{"formula": "Rh(211) surface step HCOOH(a) → CHOH(a) + O(a) (1.7 MeCp/nm² preadsorbed)", "case": "1.78 nm² cell", "xc": "rev-vdW-DF2", "remark": "this method missed its lab check on clean surfaces' barriers; the layer has a lower arrangement that the search missed; any barrier to entering the layer is left out", "transition-state level on the energy profile, with the gas-phase reactant as zero [eV]": -0.18}
{"formula": "β-Si3N4(10-10) slab terminated by 4.5 NH2 and 4.5 NH per square nanometer of surface", "case": "O atom (in C5H7O2, which has no bond to the surface; bonded to C; accepting 3 H bonds from N; one of 2 alike) of reacted acetylacetone (enol) (split into C5H7O2 (with no bond to the surface) and H (on N)), coverage 0.76 per nm²", "xc": "HSE06 ΔSCF on r2SCAN+rVV10 geometries", "remark": "not checked against measurements; other products may be lower", "core-level shift (CLS) of O 1s with respect to O bound to C in the free acetylacetone molecule [eV]": -2.41}
{"formula": "V2N", "sg": "P-31m", "case": "K on V's site", "xc": "optB86b-vdW on r2SCAN geometries", "remark": "not checked against measurements", "solution energy of K relative to bulk K and bulk V [eV]": 6.85}
{"formula": "a-GaZnO (Ga:Zn = 1:2)", "case": "Ga atom (bonded to 4 O at 1.80 to 1.87 Å), defect-free, quenched sample 7", "xc": "r²SCAN", "remark": "such values missed their lab check; a learned potential made the glass", "⁷¹Ga C_Q [MHz]": 14.7, "quadrupolar asymmetry": 0.67}
{"formula": "(Be, Sn)-codoped GaN in the rocksalt structure (8.33% and 8.33% of cation sites, respectively)", "case": "stress-free, one quasi-random Ga40Be4Sn4N48 cell", "xc": "GGA-PBEsol", "remark": "not checked against measurements", "a-axis lattice constant [Å]": 4.260}
{"formula": "orthorhombic ordered Mg0.5Zn0.5O", "sg": "No. 26", "case": "substitutional Pd on the Zn site (Pd_{Zn}), an ordered alloy, with the pure elements as reservoirs", "xc": "r2SCAN with HSE06 band edges", "remark": "not checked against measurements", "formation energy with the Fermi level at midgap [eV]": 4.28, "lowest-formation-energy charge state at midgap [e]": 0.00}
{"formula": "initially bare anatase TiO2(001), after adsorbing 10.9 HCl per nm²", "case": "1.28 nm² cell", "xc": "HSE06//r2SCAN+rVV10", "remark": "a rebuilt layer, which a real surface needn't reach; the starting surface has a lower form", "E_v of the slab's upper half relative to E_vac [eV]": -8.74, "lowest unoccupied state in the upper half of the slab, referenced to the vacuum level [eV]": -5.33}
{"formula": "an N vacancy near the interface of HfO2 on GaN(0001)", "case": "4.1 Å into the GaN from interface 1, the Ga face, (0001), of GaN against HfO2, at a site bonded to 4 Ga", "xc": "HSE", "remark": "one site in one model; this method missed its lab check; includes rebonding", "mass-weighted distortion ΔQ (+1/-1) [amu^½ Å]": 10.4}